{"compound": "ordered Ga0.8Al0.2As", "space_group": "I-4m2, #119", "method": "DFT (PBEsol)", "CBM effective mass [m_e]": 0.03}
{"compound": "ordered Sb2Se1.5Te1.25S0.25", "system": "nanosheet, +2% biaxial strain in its plane", "method": "DFT (PBE)", "remark": "doubtful", "electron affinity (EA) [eV]": 4.10}
{"compound": "aluminium phosphate", "space_group": "I-4, #82", "system": "+2.4% uniaxial strain along [110]", "method": "DFT (PBEsol)", "CBM effective mass [m_e]": 0.57}
{"compound": "intermetallic PtCd2", "space_group": "Fm-3m, #225", "method": "MACE-MPA-0 (machine-learned potential)", "G_VRH [GPa]": 14.23, "Young's modulus E in the Hill approximation [GPa]": 40.20, "stiffness matrix element C11 [GPa]": 92.26, "stiffness matrix element C12 [GPa]": 68.78, "stiffness matrix element C44 [GPa]": 16.18}